Calculated properties

Formula; Symmetry; Method; Result
K2YbBe2F8; R-3m; r2SCAN; "energy above hull 22 meV/atom; cohesive energy 4.93 eV/atom; density 4.23 g/cm³; formation energy with spin-orbit coupling -3.511 eV/atom"
trigonal Ba₃ZnFe₂O₉; P3̄m1, #164; r2SCAN+U; "states at the Fermi level per eV per atom of its element (Ba 5d) 0.023; states at the Fermi level per eV per atom of its element (Zn 3d) 0.031; states at the Fermi level per eV per atom of its element (Fe 3d) 0.10; states at the Fermi level per eV per atom of its element (O 2p) 0.53"
orthorhombic Y₆Ni₂Al; Immm, #71; r2SCAN; "elastic constant (C44) 29.9 GPa; elastic constant (C55) 20.5 GPa; elastic constant (C66) 28.8 GPa"
rhombohedral K₂Pd₃PtSe₆; R3̄m, #166; r2SCAN+rVV10; "mean Bader basin volume (K) 21.8 Å³; mean Bader basin volume (Pd) 20.1 Å³; mean Bader basin volume (Pt) 17.5 Å³; mean Bader basin volume (Se) 29.2 Å³"
monoclinic Ga₃AsS₃; Cm, #8; r2SCAN; "hole mass (along b) 0.27 m_e; hole mass (at 13° from a) 2.1 m_e; hole mass (at 13° from the normal to the ab plane) 8.6 m_e"
trigonal MnScInBr₆; P312, #149; r2SCAN+U+rVV10; "electron density of states mass 7.1 m_e; effective density of conduction states at 300 K 4.7e+20 per cm³; distance to the next conduction band of its spin 0.00 eV; hole mass 0.88 m_e; hole density of states mass 0.95 m_e; effective density of valence states at 300 K 2.3e+19 per cm³"
tetragonal Mg₅Rh₄Cu; P4/mmm, #123; r2SCAN; "interband ε2 (3 eV) 7.7; interband ε2 (5 eV) 5.0"
La2C2Te; C2/c; r2SCAN; "reflectance (450 nm) 19 %; reflectance (550 nm) 29 %; reflectance (633 nm) 41 %; reflectance (650 nm) 43 %"
orthorhombic CaGaAs; Pnma, #62; r2SCAN; "elastic constant (C11) 76.8 GPa; elastic constant (C12) 23.5 GPa; elastic constant (C13) 39.3 GPa; elastic constant (C22) 97.6 GPa; elastic constant (C23) 40.4 GPa; elastic constant (C33) 83.5 GPa"
monoclinic Ca₆Si₂O; P2₁/c, #14; r2SCAN; "field gradient Vzz (Si) 1.58 ×10²¹ V/m²; field gradient's asymmetry (Si) 0.75; field gradient Vzz (O) -0.46 ×10²¹ V/m²; field gradient's asymmetry (O) 0.80; quadrupole coupling size (O) 0.283 MHz; highest NQR line (O) 0.077 MHz"
tetragonal NiCu₄Zn₄; I4/mmm, #139; r2SCAN; "interband ε2 (0.5 eV) 62; interband ε2 (0.75 eV) 22; interband ε2 (1 eV) 15; interband ε2 (1.25 eV) 15; interband ε2 (1.5 eV) 15; interband ε2 (2 eV) 13"
monoclinic Ba₃Ag₂N; C2/c, #15; r2SCAN; volume 34 Å³/atom